Computed values

| compound | space group | theory | mean distance from Si to its 4 nearest neighbours [Å] |
|---|---|---|---|
| ordered Ge1.5Si1.5N4 | Pm, No. 6 | DFT-PBE | 1.759 |